Simulation summary

crystal & space group & case & functional & remark & highest optical phonon frequency at Γ [1/cm] \\
\hline
LaAcK2Se4 & P2/m & - & MACE-MPA-0 (machine-learned potential) & without LO-TO splitting & 152 \\
AlGaZnS2O2 & C2 & +1% (001) biaxial strain & MACE-MPA-0 (machine-learned potential) & without LO-TO splitting & 661 \\
BiNi6V & P4/mmm & -3% (001) biaxial strain & PBEsol & without LO-TO splitting & 296 \\
WMo3O12 & Cm & -2.4% (001) biaxial strain & PBEsol & without LO-TO splitting & 1045 \\
ScAuF4 & P4/mmm & - & r²SCAN+D3(BJ)-ATM & without LO-TO splitting & 466 \\
Nb2Pd3 & Immm & +3% uniaxial strain along [010], other dimensions held & r²SCAN & without LO-TO splitting & 190 \\
IrCr2 & Cmcm & +3.38% shear deformation between [100] and [010] & PET-OMat-S (machine-learned potential) & without LO-TO splitting & 270 \\
BiKSe2 & R3m & at p = 6 GPa & PBEsol & without LO-TO splitting & 188 \\